BaCH4 [Pnma]
functional: DFT-HSE06
computed minimum direct band gap: 3.69 eV

Cu2InGaPb4 [Ima2]
functional: DFT-r2SCAN
average volume per atom: 23.6 Å3/atom

Ca₅Mn₂N₆ [Pm]
functional: DFT-r2SCAN
average volume per atom: 16.8 Å3/atom

CoGa2 [Fddd]
functional: DFT-r2SCAN
compression modulus: 137 GPa

ScInO₃ [R-3]
functional: DFT-HSE06
smallest HSE06 direct gap between the first and second conduction bands near the band edge (up to 5 eV): 2.05 eV

NaPaO3 [Pnma]
functional: DFT-r2SCAN
self-trapping energy for holes: 0.12 eV
hole polaron level above the VBM: 0.95 eV

Sm2MgSiO6 [P21/c]
functional: r²SCAN's harmonic phonons
remark: 4f levels left out
ΔE_g(ZPR) at fixed lattice constants with r²SCAN phonons: -535 meV
vibrational correction to E_g at 300 K and fixed lattice constants from r2SCAN lattice dynamics: -660 meV

CdRh₂S₄ [Fd-3m], hydrogen interstitial (Hᵢ)
functional: r²SCAN, against HSE06's band edges
donor ionization energy: 0.67 eV
E_A − E_V: 1.63 eV
deepest defect energy level (above the VBM or below the CBM, whichever is closer): 0.67 eV

Lu₂NiGe₆ [C2/m], (001) slab, without spin polarization
functional: DFT-r2SCAN
surface energy γ: 1.25 J m⁻²

Cu₂PoO₄ [I4₁/a], (100) slab
functional: r²SCAN+U+rVV10
surface energy γ: 1.52 J m⁻²

Mo₃Sb₂O₁₂ [Pbcn], (010) slab
functional: DFT-r2SCAN
VBM depth below vacuum: 8.33 eV

Li₂HgSiSe₄ [P2₁]
functional: r²SCAN+rVV10
computed E_gap: 2.20 eV

RhTl [P6/mmm]
functional: r²SCAN+rVV10
ΔH_f: 0.00 eV per atom

Dy₂O₃ [Pnma]
functional: DFT-r2SCAN
shear modulus: 78 GPa
modulus of elasticity: 202 GPa
experiment: Dy2O3 (Ia-3): Young's modulus 170.5 GPa (ceramic, pore-free); Dy2O3 (Mn2O3 type, Ia-3): shear modulus 64.4 GPa (polycrystal, 298 K, resonance)

SrTa2O6 [P-31m]
functional: DFT-HSE06
remark: without LO-TO splitting
highest-frequency Γ mode without LO–TO splitting: 781 cm⁻¹

Zr4Ti3Ge2C6 [P63/mmc]
functional: DFT-PBEsol
compression modulus: 195 GPa

AlIr2O6 [C2/m], (010) surface
functional: DFT-r2SCAN
vacuum work function: 6.30 eV

MgTi₄C₃N₂ [R-3m], dilute Cu impurity
functional: DFT-r2SCAN
copper heat of solution: 3.23 eV
enthalpy of dissolution per Cu atom at saturation: 3.34 eV
Cu solute misfit volume ΔV: 9.9 Å^3
ΔH_sol(saturation) − ΔH_sol(elemental reference): 0.11 eV

InGaP2 [P-42c]
functional: HSE06 with spin-orbit coupling
HSE06 linear spin-splitting constant α_CBM: 0.01 eV Å
Rashba-like share of the spin pattern at the bottom of the conduction band (HSE06 hybrid functional): 0.00 %
valley splitting Δ_v of the valence band edge at the HSE06 level: 0.000 meV
HSE06+SOC band gap indirectness (E_dir − E_g): 0.00 eV

ordered Mg₀.₅Zn₀.₅Se [P-4m2]
functional: the study of doping limits (r²SCAN, against HSE06's band edges)
E_pin(p-type) − E_VBM: 0.04 eV
n-type doping limit below the CBM: -0.21 eV
higher of the two doping limits, each measured into the gap from its band edge: 0.04 eV

Sr₄Be₄(PO₄)₄(OH)₃F [P1]
functional: a search for surface states (r²SCAN)
remark: may differ on a face or cut of like energy
computed total extent of surface states into the band gap: 1.28 eV
computed intrusion of filled surface bands into the bulk gap: 0.62 eV
computed intrusion of empty surface bands into the bulk gap: 0.66 eV

Pd2ZrTe4 [P3m1]
functional: vdW-DF-cx
average volume per atom: 24.3 Å3/atom

Co₃WN₄ [Pmn2₁]
functional: DFT-r2SCAN
compression modulus: 144 GPa

CaZnF₄ [I4₁/a]
functional: DFT-HSE06
computed minimum direct band gap: 7.76 eV